{"compound": "Pd4Ag5", "space_group": "I4/mmm", "system": "(001) surface plane, 4.0 Å thick", "method": "LDA", "remark": "doubtful: the k-mesh, or the interpolation on it, may be too coarse", "work function Φ [eV]": 5.02}
{"compound": "ordered Hf0.5Ti0.5Ag", "space_group": "P4mm", "system": "(110) surface plane, 9.4 Å thick", "method": "mTASK", "work function Φ [eV]": 3.78}
{"compound": "disilicon carbide (Si2C)", "space_group": "I-4m2", "system": "(100) surface plane, 6.5 Å thick", "method": "MS0", "remark": "doubtful: the k-mesh, or the interpolation on it, may be too coarse", "work function Φ [eV]": 4.58}
{"compound": "HfSTe", "system": "S-site Br (BrS) in a sheet, 8.33% Br-doped", "method": "r²SCAN", "work function Φ [eV]": 4.68}
{"compound": "CrCoPt2", "space_group": "I4/mmm", "system": "(100) surface, 5.6 Å film", "method": "LDA", "remark": "not the ground state", "work function Φ [eV]": 5.16}
{"compound": "NiBiTe", "space_group": "P3m1", "system": "(11-20) surface, 12.0 Å film", "method": "LDA", "work function Φ [eV]": 4.81}
{"compound": "CoTi2Se4", "space_group": "C2/m", "system": "(001) surface, 10.7 Å film", "method": "PBEsol", "work function Φ [eV]": 4.84}
{"compound": "CrPd2O6", "space_group": "C2/m", "system": "nanosheet, 3 layers thick", "method": "N12", "work function Φ [eV]": 7.34}
{"compound": "SrPdMnGe2", "space_group": "I-4m2", "system": "(100) surface plane, 6.4 Å thick", "method": "HISS", "work function Φ [eV]": 3.60}
{"compound": "La6ZnIn", "space_group": "I4/mmm", "system": "(100) surface plane, 13.2 Å thick", "method": "r²SCAN", "work function Φ [eV]": 2.97}
{"compound": "mu-phase Ta7Fe6", "system": "(10-11) surface plane, 4.2 Å thick", "method": "r²SCAN", "remark": "doubtful", "work function Φ [eV]": 4.09}
{"compound": "La2PtAs", "space_group": "Cmcm", "system": "(110) surface plane, 8.1 Å thick", "method": "MGGAC", "work function Φ [eV]": 2.31}